DFT results

Calculations on a freestanding (101)-oriented tetragonal ZrO2 (P42/nmc) thin film with a thickness of 6 cation layers (Miller indices based on a 3.6 × 3.6 × 5.2 Å unit cell, unpassivated, 2 La_Zr + 1 V_O per 45 Å² cell, La in the surface cation layer) with r2SCAN on r2SCAN+rVV10 geometries (remark: not checked against measurements) yield an E_sol (from h-La2O3, releasing m-ZrO2) of -0.936 eV per La and a dopant-induced shift in the vacuum-level step ΔE_vac (dopant side minus far side) of -0.43 eV.

Calculations on a freestanding (101)-oriented tetragonal HfO2 (P42/nmc) thin film with a thickness of 6 cation layers (indexed on a 3.6 × 3.6 × 5.2 Å cell, bare, doped with 1 La for Hf and 1 F for O per 45 Å² cell, dopants in the second cation layer) with r2SCAN+rVV10 (remark: not checked against measurements; the doped film is only metastable) yield a solution energy (taking up hexagonal La2O3 and HF and giving off monoclinic HfO2 and H2O) of -1.188 eV per La and a dopant-induced shift in the vacuum-level step ΔE_vac (dopant side minus far side) of 0.41 eV.

Calculations on a free-standing (001) slab of polar orthorhombic (Pca21) Hf0.5Zr0.5O2 with 6 cation layers (polar axis c, Hf and Zr in alternate planes, 1×2 cell, with 2 × (OH⁻ added on the positive face and H⁺ added on the negative face), doped with 1 La for Hf and 1 interstitial H per 53 Å² cell, dopants in the outermost cation layer at the polarization's negative face) with r2SCAN+rVV10 (remark: not checked against measurements) yield an energy of solution of hexagonal La2O3 with uptake of H2O and formation of monoclinic HfO2 of -2.251 eV per La.